Calculated properties

LAK on r2SCAN geometries run on InGaZnO4 (amorphous), Ga atom (bonded to 4 O; 3.18 Å from the defect) at interstitial H (charge -1; as H on metal; nearest metals Ga at 1.9 Å, In at 1.9 Å, Ga at 3.2 Å, Ga at 3.2 Å and Ga at 3.4 Å) (remark: such values missed their lab check; a learned potential made the glass; usually not the lowest form at this charge; includes a lasting rearrangement of the glass) finished: ⁷¹Ga NMR quadrupolar coupling parameter C_Q = 15.2 MHz